phosphorus at the coincidence-lattice interface of iridium (111) with the titanium-terminated (111) face of TiN (area per solute 1.02 nm², supercell with 16:13 surface cells, rotation angle 13.9°, in-plane strains in TiN of 0.8% and 0.8%) was studied in r²SCAN (remark: not checked against measurements; an idealized interface, with no sites tried inside the TiN), where its segregation energy from a substitutional site in bulk Ir (negative if bound) (most stable site) equals -1.06 eV.

Cl at the coincidence interface of Ir(111) with Ti(0001) (substituting for Ir 0.2 Å from the interface plane, one solute atom per 1.02 nm², matched at 16:13 surface cells, rotated by 13.9°, Ti strained by 2.7% and 2.7%) was studied in r²SCAN (remark: not checked against measurements; an idealized interface, with no sites tried inside the Ti; the interface's composition is only metastable; a lower structure may exist; a lower, rearranged form isn't counted; the solute relaxes over 1 Å off that site), where its segregation energy from a substitutional site in bulk Ir (negative if bound) equals -2.13 eV.

Within PBEsol, Cl at the Σ11 (113)[1$\bar{1}$0] symmetric tilt grain boundary of fcc Ir (one impurity atom per 0.86 nm²) (remark: the same calculation in r2SCAN missed its lab check) is found to have a segregation energy from a substitutional site in bulk Ir (negative if bound) (most stable site) of -1.13 eV.

Within r²SCAN, interfacial S in the Ir(111)/SiO$_{2}$(0001) coincidence interface (crystalline SiO$_{2}$, α-quartz structure, O-terminated) (solute occupying an Ir site 0.8 Å from the interface plane, one per 0.83 nm², surface cells matched 13:4, rotated by 13.9°, SiO$_{2}$ strained -0.4% and -0.4%) (remark: not checked against measurements; an idealized interface, with no sites tried inside the SiO2; the partner has distorted) is found to have a segregation energy from a substitutional site in bulk Ir (negative if bound) of -2.52 eV.

Ti at the coincidence interface of Ir(111) with β-Si3N4(0001) (one solute atom per 1.60 nm², matched at 25:3 surface cells, rotated by 30°, Si3N4 strained by 3.2% and 3.2%) was studied in RPBE (remark: not checked against measurements; an idealized interface, with no sites tried inside the Si3N4), where its segregation energy from a substitutional site in bulk Ir (negative if bound) (most stable site) equals -0.65 eV.

Si at the coincidence interface of Ir(111) with Si-terminated 3C-SiC(111) (area per solute 0.77 nm², supercell with 4:3 surface cells, rotation angle 30°, in-plane strains in SiC of 1.9% and 1.9%) was studied in RPBE (remark: not checked against measurements; an idealized interface, with no sites tried inside the SiC), where its segregation energy from a substitutional site in bulk Ir (negative if bound) (most stable site) equals -0.62 eV.

F at the coincidence interface of Ir(111) with bcc Ta(110) (most stable interstitial site, one solute atom per 0.77 nm², matched at 6:5 surface cells, rotated by 19.5°, Ta strained by 0.8% and -1.3%) was studied in r²SCAN (remark: not checked against measurements; an idealized interface, with no sites tried inside the Ta), where its segregation energy from a substitutional site in bulk Ir (negative if bound) equals -3.47 eV.

Within rev-vdW-DF2, F dopant at the coincidence-site-lattice interface between Ir(111) and two stacked graphene sheets (1 solute per 0.83 nm², 13:16 surface-cell coincidence, twist 13.9°, graphene strain -0.5% and -0.5%) (remark: not checked against measurements; an idealized interface, with no sites tried inside the graphene) is found to have a segregation energy from a substitutional site in bulk Ir (negative if bound) (most stable site) of -3.41 eV.

O segregant at the Al-terminated Ir(111)/α-Al$_{2}$O$_{3}$(0001) coincidence interface (area per solute 0.77 nm², supercell with 3:1 surface cells, rotation angle 30°, in-plane strains in Al$_{2}$O$_{3}$ of -1.1% and -1.1%) was studied in PBEsol (remark: not checked against measurements; an idealized interface, with no sites tried inside the Al2O3; the cell's two interfaces act on each other across the thin layer), where its segregation energy from a substitutional site in bulk Ir (negative if bound) (most stable site) equals -1.86 eV.

Cl segregant at the Ta-terminated Ir(111)/WC-type TaN(0001) coincidence interface (area per solute 1.02 nm², supercell with 16:13 surface cells, rotation angle 13.9°, in-plane strains in TaN of 2.7% and 2.7%) was studied in r²SCAN (remark: not checked against measurements; an idealized interface, with no sites tried inside the TaN), where its segregation energy from a substitutional site in bulk Ir (negative if bound) (most stable site) equals -1.29 eV.